| Formula | Symmetry | Case | measured | Functional | Formation energy per atom [eV/atom] |
|---|---|---|---|---|---|
| tetragonal Co₈Ca₃Na₂Ge₈ | I4/mmm, tetragonal | - | - | r2SCAN+rVV10 | -0.31 |
| tetragonal ZrUC₂ | I4₁/amd, tetragonal | - | - | r2SCAN | -0.62 |
| cubic SnAgRh₂ | Fm3̄m, cubic | - | - | r2SCAN | -0.25 |
| Li11CuZr4Nb4Te8O48 | P1 | - | - | r2SCANh | -2.11 |
| SrLa3Mn2Ta2O12 | P1 | - | - | r2SCAN | -3.16 |
| alpha-quartz-type GaAsO₄ | P3₁21, trigonal | - | formation enthalpy = -1.739 eV/atom (298 K) | r2SCAN | -1.65 |
| KPt2 | Fd-3m | no spin | - | r2SCAN | -0.28 |
| HfV15B16 | Pmm2 | - | - | r2SCAN | -0.88 |
| trigonal InTl₂Pd₂ | P3̄m1, trigonal | - | - | r2SCAN | -0.29 |
| tetragonal ZnZr₅Sb₂ | I4/mcm, tetragonal | - | - | r2SCAN | -0.67 |
| rhombohedral AgSbO₃ | R3̄c, rhombohedral | - | - | r2SCAN | -1.06 |
| orthorhombic Ni₁₄TiSi | Amm2, orthorhombic | - | - | r2SCAN | -0.12 |
| Cu3In5Sb2S6 | I-43m | - | - | r2SCAN | -0.47 |
| BaCu7HgIn7O16 | C2/m | - | - | HSE06 | -1.22 |
| rhombohedral Mg₃Ba₅Na₂H₁₈ | R3̄, rhombohedral | - | - | r2SCAN | -0.47 |
| monoclinic Bi₂PbO₄ | P2, monoclinic | - | - | optB86b-vdW | -1.25 |
| hexagonal ZrBr₂ | P6₃/mmc, hexagonal | - | ZrBr2 (phase not stated): formation enthalpy = -96.7 kcal/mol (298 K) | HSE06+D3 | -1.49 |
| monoclinic FeMo₂₀Si₄₂ | P2, monoclinic | - | - | r2SCAN | -0.41 |
| Ti4W6O25 | Cmmm | - | - | r2SCAN+U | -2.56 |
| monoclinic Nb₆Zr₆AlN₁₅ | C2/m, monoclinic | - | - | r2SCAN | -1.36 |
| tetragonal Tc₃Ge₅ | P4̄n2, tetragonal | - | - | r2SCAN | -0.20 |
| monoclinic Al₃Ca₈ | C2/m, monoclinic | - | - | r2SCAN | -0.17 |
| pyrochlore Rh₂Pb₂O₇ | - | - | - | SCAN | -1.10 |
| triclinic Li₄Pt(C₆H₄O₂N)(C₆H₄O₃N)₃·4H₂O | P1, triclinic | - | - | r2SCAN+D4 | -0.53 |
| rhombohedral InAlB₂O₆ | R32, rhombohedral | - | - | r2SCAN | -2.61 |
| trigonal RuNi₂Si₆ | P3̄m1, trigonal | - | - | r2SCAN | -0.35 |
| monoclinic SnCd₈Mg₂₇Te₃₆ | Pm, monoclinic | - | - | HSEsol | -0.87 |
| rhombohedral GaLuO₃ | R3c, rhombohedral | - | - | r2SCAN | -2.92 |
| monoclinic Ca₂Si₃O₈ | P2₁/c, monoclinic | - | - | HSEsol | -3.10 |
| rhombohedral Cd₅SeS₄ | R3m, rhombohedral | - | - | HSE06+D3 | -0.73 |
| Rb2Nb25Sb6Te4I2 | P-4m2 | - | - | r2SCAN+rVV10 | -0.44 |
| tetragonal PtNiSi₄ | P4/mmm, tetragonal | - | - | r2SCAN | -0.36 |